Calculated properties

Crystal	Symmetry	Case	experiment	Functional	Result
TiFr2H6	P-3m1, trigonal	using the Fr2HfH6 cell parameters	-	DFT (r2SCAN)	bulk modulus 10 GPa
CdRbCl2Br	P4/mmm, tetragonal	-	-	PET-OMAD-S+D3(BJ) (machine-learned potential)	formation energy -1.5 eV per atom
CaIrIn2	Cmcm	-	-	DFT (r2SCAN)	formation energy -0.6 eV per atom
Ti2SiMoC4	P3m1, trigonal	-	-	DFT (PBEsol)	density of states within about 0.4 eV of the Fermi level 0.389 states/eV per atom
Ga7N2P2As3	Cm, monoclinic	-	-	hybrid DFT (HSE06)	computed smallest direct gap 1.041 eV; hole mass (harmonic mean over directions) 0.187 m_e
Ti6O	P-31c	-2% biaxial strain in the (0001) plane	-	SevenNet-0 (machine-learned potential)	energy relative to the unstrained cell 6.465 meV/atom; mean in-plane stress, positive in tension -3.400 GPa
In4Fe4Co4Zr3Hf	P-43m, cubic	-	-	hybrid DFT (HSE06)	computed band gap 0.8 eV
Ir4Ta4CaBa3	I4mm, tetragonal	uniaxial [100] strain of +1.6%	-	DFT (r2SCAN)	density of states within about 0.4 eV of the Fermi level 0.803 states/eV per atom; energy relative to the unstrained cell 2.145 meV/atom; uniaxial stress, positive in tension 1.698 GPa
Nb2MgS4	Imm2, orthorhombic	external pressure of 4 GPa	-	SG4	bulk modulus 113 GPa
CdSiAsP	I212121, orthorhombic	-	-	DFT (r2SCAN)	formation energy -0.2 eV per atom
CoNi2PdGe4	Pm	-	-	DFT (PBEsol)	formation energy -0.4 eV per atom
ScHf2N	P63/mmc, hexagonal	-	-	PET-OMat-S (machine-learned potential)	elastic constant C44 44.64 GPa; Poisson's ratio (Hill average) 0.262; longitudinal speed of sound in a polycrystal 4.496 km/s; transverse speed of sound in a polycrystal 2.552 km/s; elastic Debye temperature 323.6 K
Hf3RuCoSi4	Cm, monoclinic	-	-	hybrid DFT (HSE06)	density of states within about 0.2 eV of the Fermi level 0.409 states/eV per atom
Ni6PtCr	P4/mmm, tetragonal	-	-	DFT (PBEsol)	volume 11 Å³ per atom
Ag2CuRbSe2	C2/m, monoclinic	-	-	HISS+SOC	computed band gap 2.9 eV
orthorhombic Bi2Se3	Pnma, orthorhombic	(001) biaxial strain, ε = +0.75%	unstrained Bi2Se3 (tetradymite, R-3m): band gap 0.27 eV (298 K)	evGW0@r2SCAN	computed band gap 1.4 eV